## SiOCH model surface of methylated a-SiO2 (2.8 Si-CH3/nm², 1.4 OH/nm²), MoCl5 adsorbed, 1.45 nm² cell, gas at 10 Pa
transition-state theory on rev-vdW-DF2//r2SCAN+rVV10 results
remark: not checked against measurements; one patch of a glass that a learned potential made; the slab may have a lower form
log10 of the equilibrium fractional coverage by the intact molecule at 250 °C, ignoring reactions: -8.2